Calculated properties

r²SCAN gives the (10-12) surface of NaBaP [P63/mmc] (remark: perhaps lowered by a distortion) a surface energy of 0.56 J/m2. r²SCAN predicts that the (10-1) surface of Co7Ge3 [C2/m] has a surface energy of 1.63 J/m2. PBEsol gives the (211) Ac2CoN2 surface [I4/mmm] a surface energy of 1.03 J/m2. r²SCAN gives the (001) Mn2FeRu surface [I4/mmm] a surface energy of 2.35 J/m2. r2SCAN+rVV10 predicts that the (103) Hf7Ta7O12H10 surface [P-4m2] has a surface energy of 1.89 J/m2. r²SCAN predicts that the (10-2) Mg3MoN4 surface [C2] has a surface energy of 1.21 J/m2. r2SCAN+rVV10 predicts that the (001) surface of SrPbAs2 [I-42d] (remark: perhaps lowered by a distortion) has a surface energy of 0.30 J/m2. r²SCAN predicts that the (10-11) V9Os3Ir2B22 surface [P-6m2] has a surface energy of 3.43 J/m2. r²SCAN predicts that the (101) ordered Cs0.75Li0.25Ge surface [Pnma] has a surface energy of 0.26 J/m2. r2SCAN+rVV10 gives the (011) C30H10O2N10S12 surface [P-1] a surface energy of 0.19 J/m2. r²SCAN predicts that the (0001) surface of La5Th8PuAm [P3m1] has a surface energy of 0.73 J/m2. r²SCAN predicts that the (010) Ag2SiO3 surface [P212121] has a surface energy of 0.81 J/m2. r²SCAN gives the (110) TmFePd6 surface [P4/mmm] a surface energy of 1.73 J/m2. r²SCAN predicts that the (0001) LiBeP surface [P63/mmc] has a surface energy of 0.50 J/m2. PBEsol predicts that the (-111) Al2Ge2O7 surface [P1] (remark: may be polar) has a surface energy of 1.23 J/m2. PBEsol gives the (10-10) NbWFe4 surface [P63mc] a surface energy of 3.37 J/m2. r2SCAN+D4 predicts that the (21-31) S surface [R-3] has a surface energy of 0.16 J/m2. r²SCAN gives the (010) CoPd5Sb3 surface [Amm2] (without spin polarization) a surface energy of 0.95 J/m2. r²SCAN gives the (110) L21 ScPd2Ga surface a surface energy of 1.28 J/m2. r2SCAN+rVV10 predicts that the (10-14) surface of LiTi2Te4 [R-3m] has a surface energy of 0.48 J/m2. r²SCAN predicts that the (01-12) W2Re10C7 surface [R-3m] has a surface energy of 3.75 J/m2. r²SCAN predicts that the (010) Mn4Ni3Al surface [Imm2] has a surface energy of 1.89 J/m2. r²SCAN gives the (102) surface of FeRhAl2 [P4/mmm] a surface energy of 2.22 J/m2. PBEsol gives the (321) surface of ReTc3 [Pm-3n] a surface energy of 3.21 J/m2.